Calculated properties

Calculations on Y-substituted polar orthorhombic Hf₀.₂₅Zr₀.₇₅O₂ with Y on 6.25% of cation sites and 1.56% of the O sites vacant to compensate it (stress-free, one quasi-random Zr23Hf7Y2O63 cell, uniform polarization reversal with the polar and spacer layers swapping roles) with PBEsol (remark: not checked against measurements) yield a switching barrier of 37.1 meV per formula unit, an energy of the reversed state relative to the start, with the dopants left in place of 15.8 meV per formula unit and a spontaneous polarization (half the charge switched along c) of 48.7 μC/cm².